DFT results

At the LAK on r2SCAN geometries level, a Ga atom (bonded to 5 O; 2.81 Å from the defect) at an O vacancy holding one H (charge -1; as H on metal; the missing O was bonded to 3 Ga; nearest metals Ga at 1.4 Å, Ga at 1.7 Å, Ga at 2.1 Å, Ga at 3.1 Å and Ga at 3.5 Å) in amorphous Ga2O3 (remark: such values missed their lab check; a learned potential made the glass; metals trap two of the electrons) shows a quadrupole coupling C_Q of ⁷¹Ga of 20.3 MHz.
According to harmonic transition-state theory on rev-vdW-DF2, Al(C2H5)3* → Al(C2H5)2* + C2H5* on the (110) face of NiAl, Al/Ni-terminated, with 1.2 acac nm⁻² preadsorbed (1.64 nm² cell, acac: acetylacetonate) (remark: this method missed its lab check on clean surfaces' barriers; may be too fast, as any rise to the separated fragments isn't counted) has a log10 of the forward rate constant in s⁻¹ (200 °C) of 9.5, a log10 of the forward rate constant in s⁻¹ (300 °C) of 10.1, a log10 of the forward rate constant in s⁻¹ (400 °C) of 10.4 and a log10 of the reaction probability per collision from the gas (300 °C, if the layer doesn't block it) of 0.0.